Calculated properties

r2SCAN+rVV10 gives trigonal Mg2Sb2Yb (P-3m1) a solar-weighted absorptance of an optically thick sample of 67 %, a fraction of daylight transmitted by a 10-nm-thick film of 58 %, a width of the hyperbolic frequency range of 0.00 eV and an average interband dielectric loss factor ε″ over the 800–2500 nm band of 3.1.